With r2SCAN+rVV10, we obtain for the etch step (*N)2Si(OH)2 + H2O(g) → (*N)Si(OH)3 + *NH (H2O breaking the Si-N back bond; once the site has reacted with 1 H2O; the site also has a dative bond to *NH2) on β-Si<sub>3</sub>N<sub>4</sub>(0001) with 6.0 × 10^14 cm⁻² NH<sub>2</sub> and 6.0 × 10^14 cm⁻² NH (1.50 nm² slab cell) (remark: this method missed its lab check on barriers; a higher saddle may lie on the way; a lower path may exist) an activation energy E<sub>a</sub>, referenced to the adsorbed state of 1.15 eV and an E<sub>TS</sub> − E<sub>separated</sub> reactants of 0.56 eV.
Calculations on Hf on In's site next to Li on Zn's site in InGaZnO4 in P2/m (with its cations ordered, in its lowest form at each charge) with DD-r2SCAN (remark: the pair may not be bound; not checked against measurements) yield a (2+/+) double donor level above the valence band of 0.69 eV, a shift per unit pressure of the (+2/+1) defect level measured from the valence band edge, E<sub>T</sub> − E<sub>V</sub> of -27 meV/GPa and a pressure derivative of the (+2/+1) level depth below the conduction-band minimum of 50 meV/GPa.
Calculations on wurtzite GaN with Mg on 16.7% of the cation sites and Ti on 16.7% of the cation sites ((0001) film at 0% biaxial strain, one quasi-random Ga32Mg8Ti8N48 cell, single domain) with r2SCAN (remark: not checked against measurements) yield a stress-form piezoelectric constant (e33) of 1.07 C m⁻², a stress-form piezoelectric constant (e31) of -0.40 C m⁻², a stress-form piezoelectric constant (e15) of -0.21 C m⁻² and an e<sub>31</sub>,f of -0.80 C m⁻².
With LC-ωPBE-D3(BJ)/SMD//B3LYP-D4 with no outer waters and a literature proton hydration energy, we obtain for the binding of HSO<sub>3</sub>⁻ to [Hf(OH)<sub>4</sub>(H<sub>2</sub>O)<sub>2</sub>] in water with uptake of one H⁺ to form [Hf(SO<sub>3</sub>)(OH)<sub>2</sub>(H<sub>2</sub>O)<sub>3</sub>] and H<sub>2</sub>O (ligand, in any protonation state: sulfite) (remark: not checked against measurements, and ωB97M-V/SMD's mean absolute error on binding constants is 8.1 log units) a base-10 logarithm of the equilibrium constant at 25 °C of 11.5.
Calculations on the reaction AlH2(N(CH3)3)* → AlH2* + N(CH3)3* on Al-terminated θ-CuAl2(001) with harmonic transition-state theory on optB88-vdW//rev-vdW-DF2 (remark: the same calculation in rev-vdW-DF2 missed its lab check on barriers) yield a log10 k<sub>fwd</sub> (s⁻¹) at 200 °C of 5.8, a log10 k<sub>fwd</sub> (s⁻¹) at 300 °C of 7.2, a log10 k<sub>fwd</sub> (s⁻¹) at 400 °C of 8.1 and a base-10 logarithm of the per-site reverse rate constant in s⁻¹ at 300 °C and unit coverages of 7.6.
With ωB97X-D3(BJ), we obtain for the product complex of the gas-phase ligand exchange ScCp3 + AlH3 → ScHCp2 + AlH2Cp (singlet state) an aluminum–carbon distance for the bond that the reaction forms of 2.07 angstrom and a MBO(Al–C) for the bond formed during the reaction of 1.49.
Calculations on the aqueous equilibrium [Ge(H2PO4)(OH)3(H2O)] ⇌ [Ge(HPO4)(OH)3]⁻ + H2O + H⁺ (ligand, in any protonation state: phosphate) with PBE0-D3(BJ)/SMD//B3LYP-D4 with 12 explicit outer waters (remark: the same calculation in ωB97M-V/SMD missed its lab check; the method's mean absolute error on like measurements is 2.2 log units) yield an acid dissociation constant (pKa) at 25 °C of 1.8.
Calculations on the gas-phase reaction Mo(cod)(CO)4 → Mo(CO)4 + cod (cod: 1,5-cyclooctadiene) with CCSD(T)//PBE0-D3(BJ) (remark: not checked against measurements) yield a DH_298 (bond dissociation enthalpy) of 241.8 kJ mol⁻¹.
With ωB97M-V/SMD//B3LYP-D4, we obtain for water-solvated Si(OH)<sub>3</sub>-OAs(OH)<sub>2</sub> (initial state, bond at the dash not yet attacked) a Si-O Wiberg bond order (bond to the leaving group) of 0.74, a charge of the central Si in Knizia's intrinsic atomic orbital scheme of 1.93 e, an IAO-derived partial atomic charge on the O being displaced of -0.97 e, a highest occupied molecular orbital (HOMO) energy of -10.252 eV and a LUMO energy (may be a diffuse state) of 0.739 eV.
Calculations on the reaction SiH2I2(g) → SiH2I* + I* (dissociative adsorption) at two bonded surface atoms (bare Ge and bare Ge) on otherwise H-covered Ge(110) (1.36 nm² cell) with r2SCAN+rVV10 yield a R(Si-Ge) in the transition-state geometry, new bond of 2.87 angstrom, a R(I-Ge) in the transition-state geometry, new bond of 2.79 angstrom, a TS bond length of the Si–I bond that is cleaved of 2.59 angstrom and a lower bound on the imaginary vibrational wavenumber of the transition state of 49 cm^-1.
With r2SCAN+rVV10, we obtain for the etch step (*Si)2(*SiH)Si(OH) + H2O(g) + H2O(g) → (*Si)(*SiH)Si(OH)2 + *SiH + H2O(g) (H2O breaking the Si-Si back bond, with a second H2O as the proton's relay) on dimer-reconstructed Si(100)-(2×1) surface with each dimer atom capped by one H (1.18 nm² slab cell) a zero-point energy correction to the activation barrier, relative to the adsorbed state of -0.11 eV, a zero-point vibrational energy correction to the TS energy, with separated reactants as the zero of energy of 0.06 eV, a zero-point correction to the co-adsorption energy of both molecules before reaction of 0.17 eV and a zero-point correction to ΔE<sub>r</sub>, non-interacting reactants to non-interacting products of 0.02 eV.
Calculations on the reaction C6H5S* + H2 → PhSH + H* at a full inhibitor layer of benzenethiol (bound by PhSH + OH* → C6H5S* + H2O; 2.7 per nm²) on a-Al<sub>2</sub>O<sub>3</sub> (7.2 OH/nm²) (in-plane cell area 1.11 nm²) with r2SCAN+rVV10 (remark: one patch of a glass that a learned potential made; the reference surface relaxed to a lower form; the slab has a lower form) yield a length of the new H-Al bond in the product of 1.70 angstrom.
With r2SCAN+rVV10, we obtain for 2D MoS<sub>2</sub> (one monolayer thick) after uptake of 11.5 Cl atoms per nm² (1.40 nm² slab cell) (remark: a rebuilt layer, which a real surface needn't reach) an initial mean Bader charge of surface S later bonded to 1 added Cl of -0.66 e, a q_S from Bader analysis, averaged over surface S with 1 bonded added Cl, after modification of -0.24 e, a mean interatomic distance, prior to modification, along the S–Mo back bonds that stay intact, for surface S binding 1 added Cl of 2.403 angstrom and a d<sub>bb</sub>(S–Mo), mean over intact back bonds, after modification, surface S bonded to 1 added Cl of 2.387 angstrom.
Calculations on an ordered monolayer of the thiol C6H5F9S (R-SH → RS* + H*, R = 1H,1H,2H,2H-perfluorohexyl, H* on a surface anion) on bare Cu2O(111) (3.23 molecules per nm², 1 per cell) with BEEF-vdW on rev-vdW-DF2 geometries (remark: this kind of calculation missed its lab check; such changes were mostly too negative; a non-stoichiometric surface may be more stable; includes a rearrangement of the surface) yield a work function shift ΔΦ on coating (vacuum-level step, excluding band bending) of -0.52 eV.
With rev-vdW-DF2//r2SCAN+rVV10, we obtain for the reaction MeOH → OMe* + H* (dissociative adsorption) on bare α-quartz SiO2(0001), closed by siloxane bridges (1.44 nm² cell) (remark: r2SCAN+rVV10 missed its lab check on barriers; a higher saddle may lie on the way; may be largely strain; the saddle covers only part of the step; the saddle may be that of another motion) a forward barrier from the adsorbed state of 1.59 eV and a barrier height measured from the separated reactants of 1.36 eV.
With ωB97M(2)//PBE0-D3(BJ), we obtain for the gas-phase reaction Ti(NEt2)4 + H2 → TiH(NEt2)3 + HNEt2 (remark: not checked against measurements) a ΔrH(298 K) of 75.3 kJ mol⁻¹.